DFT results

We ran HSE on the (0001) facet of Mg7In2 in P-31m, No. 162 (thickness t = 7.8 Å) (remark: doubtful) and found that its E_vac − E_F is 3.7 eV.
We ran r²SCAN on Tc2P3 in C2/m, No. 12 and found that its density of states within about 0.2 eV of the Fermi energy is 0.261 states/eV per atom.
When a slab cut parallel to the (10-10) plane of CoPt (slab thickness of about 9 Å) is calculated with HSE, the density of states within about 0.2 eV of the Fermi energy is 0.367 states/eV per atom, the spin polarisation in the vicinity of the Fermi level is -23.47 % and the maximum local spin moment is 2.262 μ_B.
When the (10-10) surface of BaZrNb2O8 in P-3m1 (5.1 Å film) is calculated with TASK, the electron affinity (EA) is 3.7 eV.
We ran HSE on the (010) surface of Mn2Fe2Co in Fmmm (7.9 Å film) and found that its magnetic moment per atom is 3.0 μB/atom.
When Fe3Co4Pd3 in P3m1 is calculated with BEEF-vdW, the density of states within about 0.4 eV of the Fermi energy is 1.052 states/eV per atom, the spin polarisation in the vicinity of the Fermi level is -67.89 % and the maximum local spin moment is 2.737 μ_B.
We ran GGA-PBEsol on Rh substituting for Co in Co3Si in P63/mmc (1 in 18) and found that its ΔE_sub is 0.1 eV.
We ran LDA on the point defect v_{In}[0] in LiPtIn2 in Fm-3m, No. 225 (32 atoms/cell) and found that its density of states within about 0.4 eV of the Fermi energy is 0.299 states/eV per atom.
When a slab cut parallel to the (100) plane of Ca2AgIn (around 10 Å thick, {110} surface in the parent cubic setting, substitutional Ba on the outermost Ca sites) is calculated with AM05, the density of states within about 0.2 eV of the Fermi energy is 0.650 states/eV per atom.
We ran r²SCAN on V3IrRh in Cmmm, No. 65 and found that its mean Ir–neighbor distance (4 nearest neighbors) is 2.522 Å.
We ran HISS on the (11-20) facet of CaZnPH in P6_3mc, No. 186 (thickness t = 9.9 Å) and found that its calculated minimum vertical band gap is 2.407 eV.
When the point defect Nb_{Hf}[0] (site 2 of 2) in Hf2ZrNbN4 in Pmm2, No. 25 (32 atoms/cell) is calculated with HSE, the density of states within about 0.4 eV of the Fermi energy is 0.268 states/eV per atom.